First-principles data

NaLaAsH [P-6m2, no. 187] | GGA-PBE | density: 5.05 g cm⁻³ | cohesion energy: 3.34 eV/atom
tetragonal thallium monoselenide | r2SCAN+rVV10 | density: 8.32 g cm⁻³ | formation energy ΔE_cp relative to the most competing phases: -26 meV/atom | cohesion energy: 2.90 eV/atom; vs expt.: density 8.2 g/cm³ (tetragonal)
TaWRe [Cmmm, no. 65] | r²SCAN | density: 18.95 g cm⁻³ | formation energy ΔE_cp relative to the most competing phases: 52 meV/atom | cohesion energy: 8.11 eV/atom | N(E_F): 0.33 per eV per atom
rock-salt titanium mononitride [Fm-3m, no. 225] | GGA-PBE | density: 5.37 g cm⁻³ | formation energy ΔE_cp relative to the most competing phases: -329 meV/atom | cohesion energy: 7.00 eV/atom | N(E_F): 0.42 per eV per atom; vs expt.: density 5.4 g/cm³ (face-centred cubic, 298 K), cohesive energy 6.7 eV per atom (rock-salt)
YScNb2N4 [P-3m1, no. 164] | r²SCAN | density: 6.80 g cm⁻³ | formation energy ΔE_cp relative to the most competing phases: 15 meV/atom | cohesion energy: 6.77 eV/atom
NaVF3 [Fddd] | r2SCAN+rVV10 | density: 3.38 g cm⁻³ | formation energy ΔE_cp relative to the most competing phases: 57 meV/atom | cohesion energy: 4.74 eV/atom
CuCoSCl [I2_12_12_1, no. 24] | r²SCAN | density: 4.11 g cm⁻³ | formation energy ΔE_cp relative to the most competing phases: 79 meV/atom | cohesion energy: 3.75 eV/atom
TiV2B2C [Pmmn, no. 59] | r²SCAN | density: 5.37 g cm⁻³ | formation energy ΔE_cp relative to the most competing phases: 30 meV/atom | cohesion energy: 6.58 eV/atom | N(E_F): 0.30 per eV per atom
Nd3Mg [Pm-3m, no. 221] | GGA-PBE | density: 5.91 g cm⁻³ | formation energy ΔE_cp relative to the most competing phases: 45 meV/atom | N(E_F): 1.28 per eV per atom
ordered HoOBr0.6Cl0.4 [C2/m, no. 12] | r2SCAN+rVV10 | density: 6.78 g cm⁻³ | formation energy ΔE_cp relative to the most competing phases: 11 meV/atom
Cu2ZnO3 [I-4m2] | r²SCAN | density: 5.94 g cm⁻³ | formation energy ΔE_cp relative to the most competing phases: 38 meV/atom
Sr2YSbO6 [P21/c] | r²SCAN | density: 5.69 g cm⁻³ | formation energy ΔE_cp relative to the most competing phases: -72 meV/atom | cohesion energy: 5.67 eV/atom
technetium tribromide [Pmmn, no. 59] | r2SCAN+rVV10 | density: 5.14 g cm⁻³ | formation energy ΔE_cp relative to the most competing phases: 31 meV/atom | cohesion energy: 3.27 eV/atom
KRu2As2 [I4/mmm, no. 139] | r²SCAN | density: 6.02 g cm⁻³ | formation energy ΔE_cp relative to the most competing phases: -68 meV/atom | cohesion energy: 4.32 eV/atom | N(E_F): 0.49 per eV per atom
SmTlPb2 [P4/mmm] | r²SCAN | density: 11.21 g cm⁻³ | formation energy ΔE_cp relative to the most competing phases: -4 meV/atom | N(E_F): 0.27 per eV per atom
TaMoSe4 [Pm, no. 6] | r2SCAN+rVV10 | density: 7.70 g cm⁻³ | formation energy ΔE_cp relative to the most competing phases: -4 meV/atom | cohesion energy: 5.04 eV/atom | N(E_F): 0.06 per eV per atom
KMn2AsTe [I4mm, no. 107] | r²SCAN | density: 4.37 g cm⁻³ | cohesion energy: 3.26 eV/atom
post-aragonite barium carbonate | r²SCAN | density: 4.93 g cm⁻³ | formation energy ΔE_cp relative to the most competing phases: 47 meV/atom | cohesion energy: 6.04 eV/atom; vs expt.: BaCO3 (witherite, Pnma): density 4.308 g/cm³ (calculated from unit cell)
vanadium dioxide [Pca2_1, no. 29] | PBE+U | density: 4.56 g cm⁻³; vs expt.: VO2 (P21/c): density 4.654 g/cm³
V5O11 [P-1] | r2SCAN+U | density: 3.52 g cm⁻³ | formation energy ΔE_cp relative to the most competing phases: 25 meV/atom
Sr3SnSe4 [R3m, no. 160] | r2SCAN+rVV10 | density: 4.81 g cm⁻³ | formation energy ΔE_cp relative to the most competing phases: 4 meV/atom | cohesion energy: 4.42 eV/atom
KMoCl4 [P-1, no. 2] | r2SCAN+rVV10 | density: 2.99 g cm⁻³ | cohesion energy: 3.64 eV/atom
KVCl6 [F-43m, no. 216] | r2SCAN+rVV10 | density: 2.33 g cm⁻³ | formation energy ΔE_cp relative to the most competing phases: 42 meV/atom | cohesion energy: 3.24 eV/atom
Ru3Rh4B3 [P63mc] | r²SCAN | density: 10.83 g cm⁻³ | formation energy ΔE_cp relative to the most competing phases: 93 meV/atom | cohesion energy: 6.11 eV/atom | N(E_F): 1.09 per eV per atom